| crystal | space group | theory | result |
|---|---|---|---|
| Sr2NCl | R-3m | r²SCAN | calculated Kane parameter Ep for the transition across the lowest direct bandgap 0.52 eV |
| Ba2AgF7 | P-1 | r2SCAN+rVV10 | average volume per atom 15.9 Å³ per atom |